compound  system  theory  remark  result
Ir atom occupying an Zr site in amorphous Zr41Si11N48  mean over sites  RPBE on r2SCAN geometries  not checked against measurements; a learned potential made the glass; some hops don't start from their lowest state; only 1 site gave a value; sites were chosen for an easy hop of the host's atom  dopant–vacancy pair binding energy, adjacent Zr vacancy, positive if attractive -1.12 eV; E_a(vacancy hop) − E_a(Zr self-hop), from barrier difference minus vacancy binding -1.03 eV
Ta atom occupying an Zr site in amorphous Cu50Zr50  mean over sites  PBEsol on r2SCAN geometries  not checked against measurements; a learned potential made the glass; only 1 site gave a value; sites were chosen for an easy hop of the host's atom  dopant–vacancy pair binding energy, adjacent Zr vacancy, positive if attractive -0.42 eV; E_m into a neighbouring V_Zr 0.56 eV
Re atom occupying an Zr site in amorphous Zr41Si11N48  mean over sites  DFT (r2SCAN)  not checked against measurements; a learned potential made the glass; some hops don't start from their lowest state; sites were chosen for an easy hop of the host's atom  dopant–vacancy pair binding energy, adjacent Zr vacancy, positive if attractive -0.27 eV; E_m into a neighbouring V_Zr 1.77 eV; E_a(vacancy hop) − E_a(Zr self-hop), from barrier difference minus vacancy binding -0.32 eV